First-principles data

[DFT-r2SCAN] tetragonal Sr2Ir3InSn4 (P-4m2): optical absorption per unit volume of a small spherical particle in water between 400 and 700 nm = 25 μm²/μm³, optical absorption per unit volume of a small spherical particle in water between 700 and 1350 nm = 7.0 μm²/μm³
[r2SCAN+rVV10] CeAu2Cl6 (C2/c): cerium 5d occupation number per atom = 1.9, cerium 4f occupation number per atom = 1.0, DOS-weighted average of E − E_F over occupied Ce 4f states = -1.93 eV, gold 5d occupation number per atom = 9.6, DOS-weighted average of E − E_F over occupied Au 5d states = -2.43 eV, chlorine 3p occupation number per atom = 5.3
[r2SCAN+U shifted to the HSE06 gap] monoclinic CaV2O4 (P21/c): real part of the refractive index at 589 nm with the electric field 41° off the a axis = 2.17, RI at 589 nm (42° from the c axis) = 2.26, n_b(589 nm) = 2.31
[r2SCAN+rVV10] monoclinic Hf4SiTe5 (C2/m): atomic volume = 26 Å³/atom